We ran DFT-r2SCAN on Zr₄GaC₂S [P6̄m2] (remark: metallic, and in good metals electrons carry most of the heat) and found that its carrier thermal conductivity at 300 K according to the Wiedemann–Franz law is 28 W m⁻¹ K⁻¹, its K/G is 1.39, its P-wave velocity VP is 6.86 km/s, its transverse sound velocity is 4.16 km/s, its mean sound velocity vm is 4.60 km/s, its Debye temperature is 540 K and its lower limit of lattice thermal conductivity is 1.3 W m⁻¹ K⁻¹.